{"compound": "orthorhombic FeCaOSe", "space_group": "No. 36", "method": "r²SCAN and HSE06", "static εr": 10.0}
{"compound": "monoclinic silver copper iron fluoride (Ag₂CuFeF₇)", "space_group": "No. 15", "method": "r²SCAN+U and HSE06", "static εr": 9.0}